crystal	symmetry	theory	remark	formation energy [eV per atom]
Re<sub>2</sub>Mo<sub>2</sub>SSe<sub>7</sub>	P3m1, no. 156	LDA	doubtful: it includes the strain energy of another functional's geometry	-0.46